Calculated properties

DFT (r2SCAN) run on non-crystalline In–Ga–Zn oxide with [In]:[Ga]:[Zn] = 5:1:3, O atom (bonded to 2 In and 1 Zn; to 2 In, 1 Ga and 1 Zn without the defect; 2.33 Å from the defect) at an O vacancy (charge +2; the missing O was bonded to 2 In and 1 Zn; nearest metals Zn at 2.0 Å, In at 2.4 Å, In at 2.5 Å, In at 3.4 Å and In at 3.5 Å) (remark: such values missed their lab check; a learned potential made the glass) finished: electric quadrupole coupling constant C_Q of the O-17 nucleus = 4.36 MHz, ηQ = 0.17